First-principles data

With r2SCAN on HSE06 geometries, we obtain for Va(O)–Va(O) in alpha-quartz O2Si (P3221) (charge -1, spin 1/2, about C2 symmetry, nucleus: O with 2 Si at 1.59 to 1.66 Å, 3.27 Å from the atom with the most spin, mean of 2 alike) a quadrupole coupling eQVzz/h of ¹⁷O of -5.30 MHz and a net spin on the atom (in its Voronoi cell) of 0.008 electrons. With PBEsol on HSE06 geometries, we obtain for Fe(i) in monoclinic HfO2 (charge +2, spin 2, about Ci symmetry, nucleus: O with 4 Hf at 2.17 to 2.28 Å, 2.57 Å from the atom with the most spin, mean of 2 alike) (remark: the sign means little, as η is near 1) a quadrupole coupling eQVzz/h of ¹⁷O of 1.40 MHz. With r2SCAN on HSE06 geometries, we obtain for Fe(i) in alpha-Al2O3 (R-3c) (charge -1, spin 1/2, about C1 symmetry, nucleus: O with 4 Al at 1.87 to 1.98 Å, 2.53 Å from the atom with the most spin) (remark: this charge is never the stable one) a quadrupole coupling eQVzz/h of ¹⁷O of 2.40 MHz and a net spin on the atom (in its Voronoi cell) of 0.021 electrons.